Calculated properties

Q: What does PBEsol give for a neutral Ga-on-Sc antisite defect (Ga$_{Sc}$) in scandium gallium aluminum oxide ScGaAl$_2$O$_6$ (R3) (40-site supercell)?
A: The avg. 1NN radial relaxation around the defect (+ outward, − inward) is -0.064 Å and the maximum atomic displacement in the host lattice is 0.112 Å.